Calculated properties

W-for-Cu substitution at the Al-terminated θ-CuAl$_2$(001)‖TiN(001) coincidence interface, areal solute density 1/0.72 nm⁻², commensurate 1:4 surface cells, θ = 0°, ε(TiN) = 0.3%, 0.3% by r2SCAN meta-GGA (remark: not checked against measurements; an idealized interface, with no sites tried inside the TiN; may depend strongly on the coverage) -> fracture-surface segregation energy of a substitutional solute relative to bulk CuAl$_2$, solute on the CuAl$_2$ side (negative if bound) -0.35 eV
hydroxylated m-ZrO$_2$($\bar{1}$11) slab with 4.5 bridge-bonded OH per nm² of surface, C atom (bonded to 3 H and N; one of 3 alike) of intact adsorbed NMe3, adsorption density 0.75 nm⁻² by HSE06 ΔSCF on r2SCAN+rVV10 geometries (remark: not checked against measurements) -> core-level C 1s binding-energy shift (relative to C bonded to 3 H and N in gaseous NMe3) -0.98 eV
α-Al$_2$O$_3$, Hg replacing Al (HgAl), charge 0, spin 1/2, about C1 symmetry, nucleus: O with 3 Al at 1.87 to 2.02 Å and 1 Hg at 2.20 Å, with the most spin by r2SCAN on HSE06 geometries -> ¹⁷O quadrupolar coupling constant C$_Q$ -3.97 MHz, Voronoi spin population of the atom 0.229 electrons
intermediate in the aqueous cleavage of the Ti-O bond of Ti(OSiH3)2(OH)-OSiH3 (a cluster model of a silicate of Ti) by HCl, 3 further explicit waters, etchant at 1 mol/L, its parts already together, a path on which the metal first binds the new group; at this point: with the bond whole and a new group other than water on the metal by ωB97M-V/SMD//B3LYP-D4 -> bond order (Wiberg) of the Ti–O linkage to the departing fragment 0.29, partial charge on the central Ti from IAO population analysis 1.39 e, charge of the departing O atom in the intrinsic atomic orbital basis -0.86 e, Ti-Cl Wiberg bond order (new bond) 0.51